Simulation summary

Tl5As [C2/m, #12] / r2SCAN, with independent particles / optical constant k of the film at 193 nm 1.71 / thin-film refractive index (n) at λ = 193 nm 0.71 / thickness giving an optical density (OD) of 3 at a wavelength of 193 nm 68 nm